Computed values

| formula | case | functional | remark | In 3d core-level shift relative to the same atom in the defect-free structure [eV] | ΔEB^initial(In 3d) vs. the same atom without the defect [eV] | final-state contribution to the In 3d core-level shift relative to the same atom without the defect [eV] |
|---|---|---|---|---|---|---|
| amorphous HfO₂/amorphous InGaZnO₄ heterostructure | In atom (bonded to 5 O at 2.07 to 2.21 Å; 2.6 Å from the defect's centre; 4.5 Å into the amorphous InGaZnO4 from the interface) at an O vacancy (charge +2; 5.2 Å into the amorphous InGaZnO4 from the interface) in a stack | PBEsol ΔSCF on HSE06 geometries | atoms' shifts narrowly missed their lab check; one small model of the interface; includes a wider rearrangement of the stack; atoms move off their sites | 0.48 | 0.53 | -0.05 |